First-principles data

rev-vdW-DF2 gives an ordered monolayer of the carboxylic acid C13H23F3O2 (R-COOH → RCOO* + ½ H2, R = 12,12,12-trifluorododecyl) on clean Ag(111) (4.63 molecules/nm², 1 per cell) (remark: not checked against measurements) a per-molecule reaction energy ΔE_r (from the uncoated surface and gaseous reactant, ΔE_r < 0 favorable) of -1.17 eV, a SAM formation energy per area vs the unfunctionalized surface and gas-phase precursor (favorable when negative) of -5.4 eV/nm² and a WF of the uncoated surface of 4.77 eV.